Crystal; Space group; Theory; Result
hexagonal titanium monosulphide (TiS); No. 187; r²SCAN+DMFT at 600 K with a fixed double counting, paramagnetic; "DMFT gap in the paramagnetic phase 0.0 eV; m*/m_band (DMFT) 1.19; equal-time local moment from DMFT 1.563 μ_B; long-time μ_loc (DMFT) 0.05 μ_B"
perovskite Ti₃AlC; -; PBEsol+DMFT at 600 K with a fixed double counting, paramagnetic; "DMFT gap in the paramagnetic phase 0.0 eV; m*/m_band (DMFT) 1.21; DMFT-calculated electronic heat capacity coefficient per f.u. 7.7 mJ/(mol K²); equal-time local moment from DMFT 1.606 μ_B; long-time μ_loc (DMFT) 0.10 μ_B"